DFT results

1. reaction CH3C(CH2)C(CH2)(CH3)O* → dmbd* + O* on Ru(0001), dmbd: 2,3-dimethylbutadiene: rev-vdW-DF2 (remark: not checked against measurements) energy change of the surface reaction, each species adsorbed on its own -1.33 eV